First-principles data

r2SCAN meta-GGA predicts that an O atom (bonded to 1 In, 1 Ga and 2 Zn; 3.48 Å from the defect) at interstitial H (charge +1; as a hydroxyl; nearest metals Ga at 2.5 Å, In at 2.7 Å, Zn at 3.0 Å, In at 3.2 Å and Ga at 3.6 Å) in non-crystalline InGaZnO4 formed by cooling at 270 kelvin per picosecond (remark: such values missed their lab check; a learned potential made the glass; the sign means little, as η is near 1) has a quadrupole coupling C_Q of ¹⁷O of -3.34 MHz and a field-gradient asymmetry η of 0.97.